HSE06 predicts that Sr2CrSbO6 (space group C2/m) (spins 120° spiral) has a theoretical VBM–CBM gap of 3.44 eV.
HSE12 gives Zr2MoC2 (space group P-6m2) a theoretical VBM–CBM gap of 0.00 eV.
r²SCAN predicts that Mn3WO8 (manganese tungsten oxide) (space group P2, no. 3) (remark: not the ground state) has a theoretical VBM–CBM gap of 0.00 eV.
LDA gives Sn5SeTe4 (space group R-3m, no. 166) a theoretical VBM–CBM gap of 0.00 eV.
PBEsol predicts that TiTe3 (titanium telluride) (space group P4/mmm, no. 123) (under biaxial strain of +1% in the (110) plane) has a theoretical VBM–CBM gap of 0.00 eV.
r²SCAN predicts that TiCu4Cd intermetallic (space group F-43m, no. 216) has a theoretical VBM–CBM gap of 0.00 eV.
r2SCAN+SOC predicts that weberite-type La3NbO7 (space group Pnma, no. 62) has a theoretical VBM–CBM gap of 3.46 eV. In experiments on La3NbO7 (phase not stated), the band gap is 3.9 eV (powder).
HSE06 predicts that Sc6WO12 (space group R-3) has a theoretical VBM–CBM gap of 4.20 eV.
r2SCAN+D3(BJ)-ATM predicts that GeBr4 (space group I-42m, no. 121) (under 6 GPa) has a theoretical VBM–CBM gap of 2.56 eV.
PBE0-1/3 predicts that Ag5Te2Cl (space group C2/m, no. 12) has a theoretical VBM–CBM gap of 3.34 eV.
HSE06 gives Sn2ZrS3Te3 (space group P3m1, no. 156) (-0.8% uniaxial strain parallel to [11-20]) a theoretical VBM–CBM gap of 0.00 eV.
AM05 gives FeB-type TiB (+4.5% uniaxial strain parallel to [100]) a theoretical VBM–CBM gap of 0.00 eV. Measurements on unstrained TiB (Pnma) find a band gap of 0 eV (a metal, no gap).